Simulation summary

| formula | symmetry | functional | shear modulus [GPa] | E [GPa] |
|---|---|---|---|---|
| Sc4CoZn3 | #123 | DFT-r2SCAN | 53 | 132 |
| Ti2P5O16 | P2/c | DFT-r2SCAN | 36 | 82 |
| Ti15MoS32 | #166 | DFT-r2SCAN | 33 | 81 |
| La3GaBr3 | #221 | r²SCAN+rVV10 | 27 | 67 |
| lithium nickel borate | #15 | r²SCAN+U | 41 | 111 |
| CaLa2Rh4Ge3 | #115 | DFT-r2SCAN | 34 | 92 |
| Ba3Lu4O9 | #146 | DFT-r2SCAN | 58 | 149 |
| calcite-type scandium orthoborate | - | DFT-r2SCAN | 86 | 222 |
| Ta5Ru | #12 | DFT-r2SCAN | 88 | 233 |
| AlIr2O6 | #136 | DFT-r2SCAN | 125 | 325 |
| cesium stannate | #63 | DFT-r2SCAN | 19 | 49 |
| KCuTiTe3 | #11 | r²SCAN+rVV10 | 14 | 37 |
| AgCu3Ga4Te8 | #1 | r²SCAN+rVV10 | 25 | 65 |
| ErFeIr | #74 | DFT-r2SCAN | 67 | 175 |
| Ba2YTi3O8 | #123 | DFT-r2SCAN | 96 | 240 |
| Ni7Si3 | #12 | DFT-r2SCAN | 77 | 206 |